| Compound | Space group | System | Method | Result |
|---|---|---|---|---|
| In₄AlF₇ (indium aluminum fluoride) | I4̄, No. 82 | - | optB86b-vdW | net moment 0.0 μB per atom |
| Li₃BiO₄ (lithium bismuth oxide) | P4₂/mnm, No. 136 | - | r2SCAN | net moment 0.0 μB per atom |
| RbSbF₄ | P2₁/m, No. 11 | - | G₀W₀@r2SCAN (with r2SCAN's spin-orbit coupling added) | calculated least direct gap by G0W0 with spin-orbit coupling 7.26 eV; calculated excess of the least direct gap over the band gap by G0W0 with spin-orbit coupling 0.02 eV |
| SrPdSi3 | I4mm | - | linear response in r2SCAN | electron-phonon coupling λ 0.57 |
| Cs3TlCl4 | Pm-3m | - | r2SCAN | calculated band gap 4.3 eV |
| YCuSb2 | P4/nmm | - | r2SCAN+rVV10 | share of sunlight that a flat surface absorbs 45 %; plasmonic quality −ε1/ε2 at 633 nm 0.00; reflectance at 633 nm 50 % |
| Ba₃CaTi₄O₁₂ (barium calcium titanium oxide) | I4mm, No. 107 | - | a learned potential, harmonic, on a structure that the potential relaxed and DFT didn't | lowest optical phonon at Γ (negative if imaginary) by a learned potential -51 cm⁻¹; highest phonon at Γ without the LO shift by a learned potential 798 cm⁻¹; lowest phonon among the waves that double the cell (negative if imaginary) by a learned potential 43 cm⁻¹; most imaginary phonon (negative, or 0 if there is none) by a learned potential -51 cm⁻¹; top of the phonon spectrum by a learned potential 819 cm⁻¹ |
| InSn₂Cl₅ (indium tin chloride) | P2₁/c, No. 14 | gap: HSE06, wavelength: 589, thickness: 500 | r2SCAN+rVV10 with independent particles and HSE06's gap | spread of the onset of absorption between polarisations 0.23 eV; absorption coefficient at 589 nm 0.00 per μm; limiting solar efficiency of a film 500 nm thick 1.4 %; electronic permittivity by independent particles 5.00; Abbe number 13.4 |
| Ba₂PbTeO₆ | R3̄, No. 148 | - | r2SCAN | energy of formation -2.1 eV per atom |
| SrAu₂Ge₂ (strontium gold germanide) | I4/mmm, No. 139 | - | r2SCAN | calculated band gap 0.0 eV |
| Rb₃GaS₃ (rubidium gallium sulfide) | C2/m, No. 12 | temperature: 300 | Boltzmann equation in PET-MAD, on a structure that the potential relaxed and DFT didn't | share of the lattice thermal conductivity that is tunnelling between modes at 300 K by the Boltzmann equation in a learned potential 18 %; share of the heat-carrying phonons' scattering that is by four-phonon collisions at 300 K by the Boltzmann equation in a learned potential 10 %; free path beyond which half of the heat is carried at 300 K by the Boltzmann equation in a learned potential 12.4 nm |
| Li-Zn-Ga compound Li₂ZnGa | P6₃/mmc, No. 194 | - | r2SCAN+rVV10 | calculated band gap 0.0 eV |